Computed values

According to SevenNet-0 (machine-learned potential), hexagonal Sn2W (No. 180) has a formation energy of 0.6 eV/atom.
According to r²SCAN, orthorhombic Ta3HfO8 (No. 71) (remark: doubtful: it includes the strain energy of another functional's geometry) has a formation energy of -3.0 eV/atom.
According to r²SCAN, tetragonal NaSbO3 (No. 127) has a formation energy of -1.8 eV/atom.
According to r²SCAN, bixbyite La2O3 (remark: doubtful: it includes the strain energy of another functional's geometry) has a formation energy of -3.8 eV/atom. In the lab, La2O3 (P-3m1) shows a formation enthalpy of -428.5 kcal/mol (298 K).
According to revPBE, trigonal Cd5MgS3Se3 (No. 156) (remark: doubtful: it includes the strain energy of another functional's geometry) has a formation energy of -0.8 eV/atom.
At the MACE-MPA-0 (machine-learned potential) level, ZrNbN2 (P4/mmm) shows a formation energy of -1.3 eV/atom.
According to PBE, rhombohedral ordered In0.5Al0.5P (No. 166) (remark: doubtful: it includes the strain energy of another functional's geometry) has a formation energy of -0.2 eV/atom.
According to r²SCAN, Sc3GaN4 (Cmmm) (remark: doubtful: it includes the strain energy of another functional's geometry) has a formation energy of -1.7 eV/atom.
At the SevenNet-l3i5 (machine-learned potential) level, hexagonal PbSc2ZnO6 (No. 187) shows a formation energy of -2.1 eV/atom.
According to PBE, trigonal ordered MoS1.5Se0.5 (No. 156) (remark: doubtful: it includes the strain energy of another functional's geometry) has a formation energy of -0.9 eV/atom.
According to PBEsol, tetragonal MoTiC2 (No. 123) has a formation energy of -0.5 eV/atom.
According to PET-MAD-S 1.6 (machine-learned potential), trigonal Nb4TaZrN6 (No. 156) has a formation energy of -1.4 eV/atom.
According to PBEsol, BaAg2S2 (P-3m1) has a formation energy of -0.9 eV/atom.
According to LDA, monoclinic Sc3Y2N5 (No. 12) (remark: doubtful: it includes the strain energy of another functional's geometry) has a formation energy of -2.2 eV/atom.
At the LDA level, orthorhombic Pt2ZrSi3 (No. 26) shows a formation energy of -0.7 eV/atom.
According to PBE+rVV10L, orthorhombic TiZrHfN3 (No. 44) (remark: doubtful: it includes the strain energy of another functional's geometry) has a formation energy of -1.8 eV/atom.
According to PBE, Na3Bi2PS6 (P-3m1) has a formation energy of -0.6 eV/atom.
According to r²SCAN+D3(BJ), tetragonal SiO2 (No. 141) (remark: doubtful: it includes the strain energy of another functional's geometry) has a formation energy of -2.8 eV/atom. Experimentally, SiO2 (alpha quartz, P3121) has a formation enthalpy of -910.7 kJ/mol (single crystal, 298.15 K).
According to PBE+U, rhombohedral Al15Pm4Gd (No. 166) has a formation energy of -0.4 eV/atom.
At the PBE level, hexagonal Co6WAl (No. 187) shows a formation energy of -0.1 eV/atom.
At the PBE level, tetragonal Ni2Lu5Sb (No. 140) shows a formation energy of -0.6 eV/atom.
At the SCAN level, murdochite-type Ni6MnO8 (Fm-3m) (remark: not the ground state; doubtful: it includes the strain energy of another functional's geometry) shows a formation energy of -1.5 eV/atom.
At the PET-MAD-S 1.6+D3(BJ) (machine-learned potential) level, trigonal Al3As2P (No. 156) shows a formation energy of -0.6 eV/atom.
At the PBE+U level, orthorhombic Mn6Ca4O13 (No. 42) shows a formation energy of -2.3 eV/atom.